Calculated properties

DFT (LDA) run on orthorhombic BaSrPd₂Pb₆ [Amm2, orthorhombic] (remark: doubtful: it includes the strain energy of another functional's geometry) finished: mixing energy relative to SrPdPb₃ and BaPdPb₃ in the I4mm structure = 0.094 meV per atom